Simulation summary

a-Al2O3 (7.2 OH/nm²), tetrakis(tert-butoxo)hafnium adsorbed, 2.22 nm² cell, gas at 10 Pa by transition-state theory on rev-vdW-DF2//r²SCAN+rVV10 (remark: not checked against measurements; includes a surface proton's move; one patch of a glass that a learned potential made; the slab has a lower form) → log10 of the equilibrium fractional coverage by the intact molecule, ignoring reactions (250 °C) -5.3